Simulation summary

interstitially incorporated Ti in amorphous Ta4N5 (atom relaxed after insertion at the largest voids, unweighted mean over sites) was studied in PBEsol on r2SCAN geometries (remark: not checked against measurements; a learned potential made the glass), where its insertion energy relative to bulk Ti equals -2.06 eV.

Within r2SCAN on r2SCAN+rVV10 geometries, one Kr atom in vitreous SiO2 (lowest-energy solute site in one amorphous cell, centred 3.57 Å from the nearest atom of the solute-free host, minimum solute–host separation r(Kr–O) = 3.58 Å) (remark: not checked against measurements; a learned potential made the glass) is found to have a binding energy of the dissolved species in the host (free gas as zero, negative if bound) of -0.09 eV.

O bound to a monovacancy in vanadium (Im-3m) (vacancy creation plus O insertion beside 5 V, H2O dissociating to supply O and give off H2) was studied in RPBE on rescaled r2SCAN geometries (remark: not checked against measurements; run without spin, though r2SCAN would give the crystal moments), where its solution energy E_sol excluding zero-point energy equals 0.44 eV and its ΔE_sol (with r2SCAN ZPE correction) equals 0.24 eV.

Within PBE0-D3(BJ) on r2SCAN+rVV10 geometries, one He atom in porous carbon-doped oxide (SiCOH) with a methyl-to-silicon ratio of 2:3 (Si27C18O45H54 supercell) (lowest-energy solute site in one amorphous cell, centred 3.29 Å from the nearest atom of the solute-free host, minimum solute–host separation r(He–O) = 3.29 Å) (remark: not checked against measurements; the glass is a bond-switching model) is found to have a binding energy of the dissolved species in the host (free gas as zero, negative if bound) of -0.03 eV.

interstitially incorporated Ru in amorphous HfO2 (q = +2, EF = Eg/2 above the VBM, average of the lowest-energy sites of all cells) was studied in r2SCAN+rVV10 on r2SCAN geometries (remark: not checked against measurements; a learned potential made the glass), where its insertion energy relative to bulk Ru equals 2.49 eV and its solution energy (atomic Ru reference) equals -4.18 eV.

Br trapped at a vacancy of Al in CuAl2 (I4/mcm) (Br next to 6 Al and 4 Cu, including the vacancy's formation, Br taken from Br2 gas, removed Al referred to the pure element) was studied in DFT-r2SCAN (remark: not checked against measurements), where its solution energy E_sol excluding zero-point energy equals 1.88 eV and its E_sol (with ZPE) equals 1.89 eV.

Substitutional cobalt on the titanium site (Co_Ti) in titanium mononitride (Fm-3m) (element-rich limits at μi = μi(pure element) or where a vacancy formation energy reaches zero, other compounds neglected) was studied in DFT-r2SCAN (remark: not checked against measurements), where its heat of solution of bulk cobalt at the Ti-rich limit equals 2.85 eV and its heat of solution of bulk cobalt at the N-rich limit equals 0.63 eV.

Within DFT-r2SCAN, Ni dissolved interstitially in a-SiCN:H with 39% H (q = +2, EF = Eg/2 above the VBM, average of the lowest-energy sites of all cells) (remark: not checked against measurements; the glass is a bond-switching model; the glass settled further in some cells) is found to have an insertion energy relative to bulk Ni of 4.11 eV and a solution energy (atomic Ni reference) of -0.48 eV.

Within RPBE on rescaled r2SCAN geometries, B bound to a monovacancy in ruthenium metal (P63/mmc) (B with 8 Ru neighbors, incl. vacancy formation, μ_B from α-rhombohedral B) (remark: not checked against measurements) is found to have a solution energy E_sol excluding zero-point energy of 1.88 eV.

Within PBE0-D3(BJ) on r2SCAN+rVV10 geometries, one H2O molecule in amorphous H12Si108 (a-Si:H, 10 at.% H) (guest in the most stable position of one cell, its centre 2.31 Å from the nearest atom of the empty glass, nearest guest–host pair H–H at 1.94 Å) (remark: not checked against measurements; a learned potential made the glass; for the intact gas, which may also react with the glass) is found to have a binding energy of the dissolved species in the host (free gas as zero, negative if bound) of -0.27 eV.

Ru dissolved interstitially in a-SiCN:H with 39% H (in the 0 charge state, mean over the most stable site of each cell) was studied in HSE06 on r2SCAN geometries (remark: not checked against measurements; the glass is a bond-switching model; the glass settled further in some cells), where its solution energy (atomic Ru reference) equals -3.44 eV.

Substitutional molybdenum on the tantalum site (Mo_Ta) in Ta4N3 (I4/mmm) (ordered alloy, lowest-energy inequivalent site) was studied in PBEsol on r2SCAN geometries (remark: not checked against measurements), where its Mo impurity formation energy, referenced to bulk Mo and bulk Ta equals 0.97 eV.